Simulation summary

With DFT-r2SCAN, we obtain for rhombohedral CoNi₃Te₈(112̄3) surface in R3̄ a surface formation energy of 0.38 J/m2.
Calculations on the (11-24) surface of CsTiTa2S6 in P63/mcm with DFT-r2SCAN (remark: perhaps lowered by a distortion) yield a surface formation energy of 0.33 J/m2.
Calculations on the (010) surface of MnC2H3PO6·2H2O in P21/c with r²SCAN+U+rVV10 yield a surface formation energy of 0.45 J/m2.
Calculations on monoclinic Cu₂SiSe₃(110) surface in Cc with DFT-r2SCAN yield a surface formation energy of 0.39 J/m2.
With DFT-r2SCAN, we obtain for orthorhombic AuBa₃O₄(010) surface in Pmma a surface formation energy of 0.54 J/m2.
With DFT-r2SCAN, we obtain for rhombohedral Fe₃Y(011̄5) surface in R3̄m a surface formation energy of 1.75 J/m2.
With DFT-r2SCAN, we obtain for trigonal Be₂MgN₂(0001) surface in P3̄m1 a surface formation energy of 1.43 J/m2.
With r²SCAN+rVV10, we obtain for triclinic Mo₃Na₂Te₄(001) surface in P1̄ a surface formation energy of 0.42 J/m2.
Calculations on rhombohedral Pd₂CsS₃(0001) surface in R3̄m with r²SCAN+rVV10 yield a surface formation energy of 0.25 J/m2.
Calculations on kesterite copper magnesium tin selenide(123) surface with DFT-r2SCAN (remark: may be polar) yield a surface formation energy of 0.49 J/m2.
Calculations on trigonal Hf₃Ti₃C₄Bi₂(0001) surface in P3m1 with DFT-r2SCAN yield a surface formation energy of 0.62 J/m2.
Calculations on the (212) surface of MgIr3Ge2 in Pnma with DFT-r2SCAN yield a surface formation energy of 1.50 J/m2.
With DFT-r2SCAN, we obtain for the (110) surface of MnCo2 in I4/mmm a surface formation energy of 2.49 J/m2.
With DFT-r2SCAN, we obtain for monoclinic AlZn₇Cu₁₆YSi₇Te₃₂(100) surface in Cm (remark: may be polar) a surface formation energy of 0.43 J/m2.
With DFT-r2SCAN, we obtain for hexagonal BiGa₁₆Y₇(101̄1) surface in P6/mmm a surface formation energy of 0.99 J/m2.
With DFT-r2SCAN, we obtain for the (001) surface of Cs4Li4Cu2Ga2Se5S3 in P1 (remark: may be polar) a surface formation energy of 0.87 J/m2.